| formula | symmetry | system | method | remark | result |
|---|---|---|---|---|---|
| As1 Ca1 H1 Mn1 | P4/nmm | - | HSE06 hybrid DFT | doubtful: it includes the strain energy of another functional's geometry | enthalpy of formation -0.45 eV per atom |
| C5H4N2O2 | P21/m | at p = 2 GPa | HSE06+D3(BJ) | without LO-TO splitting | ω_max(Γ) 3311 cm^-1 |
| CrRhPtPd | P4mm | +3% biaxial strain in the (100) plane, other dimensions held | PBEsol+DMFT | - | largest persistent d-electron local moment in the paramagnet 2.363 μB; largest instantaneous d-shell magnetic moment 3.016 μB |
| Co4 Cu1 V5 | P4/mmm | - | LDA (VWN) | - | electronic density of states near the Fermi level (within about 0.2 eV) 1.142 states/eV per atom |